Calculated properties

LiBC (No. 194) was studied in PBEsol (remark: doubtful: it includes the strain energy of another functional's geometry), where its formation energy equals -0.36 eV/atom.
InBNP (R3m) was studied in PBEsol (remark: doubtful: it includes the strain energy of another functional's geometry), where its formation energy equals -0.31 eV/atom.
NbP (No. 109) was studied in PBE, where its formation energy equals -1.05 eV/atom.
zinc-blende Si0.5Ge0.5 (No. 216) was studied in PBE (remark: doubtful: it includes the strain energy of another functional's geometry), where its formation energy equals 0.03 eV/atom.
Within PET-OMat-S (machine-learned potential), ordered Zn0.5Hg0.5S (No. 8) is found to have a formation energy of -0.46 eV/atom.
Within PBE+D3(BJ), a sheet of VS2 (P-3m1) (1 layer) is found to have a formation energy of -0.87 eV/atom.
Within MACE-MPA-0 (machine-learned potential), Pb2Li6NaKO8 (No. 1) is found to have a formation energy of -1.64 eV/atom.
ordered Sn0.25Si0.75 (No. 156) was studied in LDA (remark: doubtful: it includes the strain energy of another functional's geometry), where its formation energy equals 0.15 eV/atom.
Within PET-OMat-S (machine-learned potential), Rb3AgAu2C6N6 (P-1) is found to have a formation energy of -0.16 eV/atom.
Within r2SCAN, sinoite (Si2N2O) (remark: doubtful: it includes the strain energy of another functional's geometry) is found to have a formation energy of -1.87 eV/atom. Measurements on Si2N2O (Cmc21) find a formation enthalpy of -925 kJ/mol (sinoite, 298.15 K).
A sheet of BiSbSe3 (No. 160) (1-layer-thick film) was studied in PBE+D3(BJ), where its formation energy equals -0.26 eV/atom.
Within PBE+D4, Hg3O2Cl2 (No. 14) (remark: doubtful: it includes the strain energy of another functional's geometry) is found to have a formation energy of -0.51 eV/atom.